First-principles data

According to optB88-vdW//rev-vdW-DF2, CH3CH(CH3)OH adsorbed on Mo(110) precovered with 2.3 (EtCp) per nm² (1.75 nm² cell) (remark: the same calculation in rev-vdW-DF2 missed its lab check on clean surfaces; the clean surface's cell may differ in width) has an adsorption energy penalty vs. the clean surface (positive = weaker binding) of 0.32 eV.
According to optB88-vdW//rev-vdW-DF2, Ti(N(CH3)2)4 adsorbed on Si-terminated C54-TiSi2(111) precovered with 13.2 H per nm² (1.82 nm² cell) (remark: the same calculation in rev-vdW-DF2 missed its lab check on clean surfaces; the surface itself rearranges; the layer rearranges into a lower form than its reference; the layer has a lower arrangement that the search missed; the search may have missed a lower arrangement of the layer; may include a further rebuilding of the surface; the clean surface was searched harder than the layer) has an adsorption energy penalty vs. the clean surface (positive = weaker binding) of 0.14 eV.
At the RPBE//rev-vdW-DF2 level, N2 adsorbed on Ir(111) precovered with 2.5 Me-amd per nm² (1.61 nm² cell, Me-amd: N,N'-dimethylacetamidinate) (remark: the same calculation in rev-vdW-DF2 missed its lab check on clean surfaces; the clean surface's cell may differ in width) shows an adsorption energy penalty vs. the clean surface (positive = weaker binding) of 0.04 eV.
At the RPBE//rev-vdW-DF2 level, H2O adsorbed on the (111) surface of Rh precovered with 2.5 Me-amd per nm² (1.57 nm² cell, Me-amd: N,N'-dimethylacetamidinate) (remark: the same calculation in rev-vdW-DF2 missed its lab check on clean surfaces; the clean surface's cell may differ in width; it binds differently on the clean surface) shows an adsorption energy penalty vs. the clean surface (positive = weaker binding) of -0.12 eV.
According to rev-vdW-DF2, BH2 adsorbed on the (0001) surface of Ru precovered with 3.1 Me-amd per nm² (1.59 nm² cell, Me-amd: N,N'-dimethylacetamidinate) (remark: this method missed its lab check on clean surfaces; the clean surface's cell may differ in width) has an adsorption energy penalty vs. the clean surface (positive = weaker binding) of 0.26 eV.
According to r²SCAN+rVV10//rev-vdW-DF2, Ni(iPr-dad)2 adsorbed on Ni/Si-terminated NiSi(111) precovered with 2.6 H per nm² (1.54 nm² cell, iPr-dad: 1,4-diisopropyl-1,4-diazabutadiene) (remark: the same calculation in rev-vdW-DF2 missed its lab check on clean surfaces; it binds differently on the clean surface) has an adsorption energy penalty vs. the clean surface (positive = weaker binding) of 0.65 eV.
According to r²SCAN+rVV10//rev-vdW-DF2, Si3H8 on CoSi2(111), Si-terminated, precovered with iPr-dad (0.7 nm⁻²) (1.49 nm² cell, iPr-dad: 1,4-diisopropyl-1,4-diazabutadiene) (remark: the same calculation in rev-vdW-DF2 missed its lab check on clean surfaces; the clean surface's cell may differ in width) has an adsorption energy penalty vs. the clean surface (positive = weaker binding) of -0.15 eV.
At the optB88-vdW//rev-vdW-DF2 level, Ru(tmm)(CO)3 adsorbed on Al-terminated RuAl(100) precovered with 1.9 tmm per nm² (1.61 nm² cell, tmm: trimethylenemethane) (remark: the same calculation in rev-vdW-DF2 missed its lab check on clean surfaces; it binds differently on the clean surface) shows an adsorption energy penalty vs. the clean surface (positive = weaker binding) of 0.02 eV.
At the r²SCAN+rVV10//rev-vdW-DF2 level, MoI4(ads) on Mo3Si(110) (Si-term., 7.4 CH3/nm² preadsorbed) (cell cross-section 1.35 nm^2) (remark: the same calculation in rev-vdW-DF2 missed its lab check on clean surfaces; it may split as it lands; the layer has a lower arrangement that the search missed; it binds differently on the clean surface) shows an adsorption energy penalty vs. the clean surface (positive = weaker binding) of 3.20 eV.
At the r²SCAN+rVV10//rev-vdW-DF2 level, NbCl5 on the Si-terminated (10-12) surface of NbSi2 precovered with 5.2 I/nm² (cell cross-section 1.53 nm^2) (remark: the same calculation in rev-vdW-DF2 missed its lab check on clean surfaces; it may split as it lands; the clean surface was searched harder than the layer; it binds differently on the clean surface) shows an adsorption energy penalty vs. the clean surface (positive = weaker binding) of 1.79 eV.
At the RPBE//rev-vdW-DF2 level, SiH3SiH2SiH2(ads) on TaSi2(10-12) (Si-term., 7.9 CH3O/nm² preadsorbed) (cell cross-section 1.53 nm^2) (remark: the same calculation in rev-vdW-DF2 missed its lab check on clean surfaces; the surface itself rearranges; the layer rearranges into a lower form than its reference; an adsorbed state may be short-lived; the layer has a lower arrangement that the search missed; the search may have missed a lower arrangement of the layer; may include a further rebuilding of the surface) shows an adsorption energy penalty vs. the clean surface (positive = weaker binding) of 1.50 eV.
According to optB88-vdW//rev-vdW-DF2, Si2Cl6(ads) on (Co,Si)-terminated CoSi(100) with CO(ads) already present at 3.4 nm⁻² (cell cross-section 1.17 nm^2) (remark: the same calculation in rev-vdW-DF2 missed its lab check on clean surfaces; an adsorbed state may be short-lived) has an adsorption energy penalty vs. the clean surface (positive = weaker binding) of 0.56 eV.